PBE run on bcc indium finished: density of states at the Fermi level = 0.471 states/eV per atom, mean Fermi velocity = 14.47 10⁵ m/s
PBE+rVV10L run on CuO2Sn [Cm, no. 8], freestanding sheet, thickness 1 layer finished: density of states at the Fermi level = 0.278 states/eV per atom
optB88-vdW run on ordered W0.5Mo0.5Te2 [Pm, no. 6], freestanding sheet, 2-layer finished: density of states at the Fermi level = 0.185 states/eV per atom
PW91 run on NiSnTi2 [Ama2, no. 40] finished: density of states at the Fermi level = 0.911 states/eV per atom
PBEsol run on MoSe4Ta [Cm, no. 8], freestanding sheet, thickness 1 layer finished: density of states at the Fermi level = 0.554 states/eV per atom
PBE run on In3AsP2 [P4mm], (110) surface, 11.3 Å film finished: density of states at the Fermi level = 0.435 states/eV per atom
PBE run on PtCdPb [P4/nmm] (remark: doubtful: the k-mesh, or the interpolation on it, may be too coarse) finished: density of states at the Fermi level = 0.428 states/eV per atom
optB86b-vdW run on PS3Ti [R-3, no. 148], freestanding sheet, 3-layer finished: density of states at the Fermi level = 0.532 states/eV per atom, spin polarisation near the Fermi level = 25.14 %
PBEsol run on Ag2Ru [Fm-3m, no. 225], (111)-oriented surface, 7.2-Å-thick slab finished: density of states at the Fermi level = 0.841 states/eV per atom, spin polarisation near the Fermi level = -67.71 %, largest spin moment on one atom = 1.779 μB
rev-vdW-DF2 run on HfSeTe [P3m1, no. 156], freestanding sheet, 3-layer finished: density of states at the Fermi level = 0.240 states/eV per atom
revPBE run on CMoNTa [P3m1, no. 156], (11-20)-oriented surface, 4.4-Å-thick slab (remark: doubtful) finished: density of states at the Fermi level = 0.377 states/eV per atom
PBE run on tantalum diselenide [P6_3/mmc, no. 194] finished: density of states at the Fermi level = 0.911 states/eV per atom